At the ωB97M-V//ωB97X-D3(BJ) level, the gas-phase dissociation InCl2(OSiMe3)⁻ → InCl(OSiMe3)⁻ + Cl (remark: not checked against measurements) shows a dissociation energy at 0 K of 2.81 eV.
At the CCSD(T)//PBE0-D3(BJ) level, the gas-phase reaction RhCl(CO)2 → RhCl(CO) + CO (remark: not checked against measurements; spin-orbit coupling is treated only roughly) shows a bond dissociation enthalpy at 298 K of 195.4 kJ/mol.